First-principles data

| formula | symmetry | case | functional | remark | calculated electronic band gap [eV] | experimental value |
|---|---|---|---|---|---|---|
| CsSbSe2 | P2/c, No. 13 | - | HSE06@PBE | - | 2.07 | - |
| HfSiC2 | R3m, No. 160 | - | WC | - | 1.20 | - |
| AuTh | Cmcm, No. 63 | in the ThRh lattice | LDA (VWN) | - | 0.00 | - |
| molybdenum diselenide | - | two-dimensional crystal | DFT-PBEsol | - | 1.59 | - |
| gallium antimonide | I-4m2, No. 119 | uniaxially strained by -2.25% along [110] | RPBE | - | 0.00 | unstrained GaSb (phase not stated): band gap = 0.67 eV (near room temperature) |
| InGaAl2Sb4 | Pm | - | r2SCAN+rVV10 | - | 0.53 | - |
| zinc-blende boron phosphide | - | under biaxial strain of -3% in the (111) plane | DFT-PBE | - | 0.92 | unstrained BP (F-43m): band gap = 2.1 eV (indirect) |
| ordered Sn0.1Si0.4Ge0.5 | R3m, No. 160 | - | AM05 | doubtful: so small a gap may close between the k-points | 0.02 | - |
| AuSbS2 | C2/m | at 0.5 GPa | optB88-vdW | - | 0.00 | - |
| Na2TaNbO6 | P4/mmm | - | optB88-vdW | - | 1.55 | - |
| Zr2HfS6 | P-3m1, No. 164 | -3.6% (10-10) biaxial strain, out-of-plane dimension fixed | vdW-DF-C09 | - | 0.00 | - |
| mercury sulfide | Cmcm, No. 63 | - | r2SCAN+rVV10 | - | 0.00 | HgS (α (trigonal)): band gap = 2.0 eV |
| Al2GaInO6 | Cm, No. 8 | uniaxially strained by -2% along [100] | HSE06@PBE | - | 3.89 | - |
| ordered Hf0.4Ti0.6N | R-3m, No. 166 | under biaxial strain of +1% in the (0001) plane | DFT-PBE | - | 0.00 | - |
| MoTiSe4 | - | two-dimensional crystal | hybrid DFT (HSE06) | - | 0.00 | - |
| B3 magnesium sulfide | - | - | DFT (r2SCAN) | - | 4.14 | - |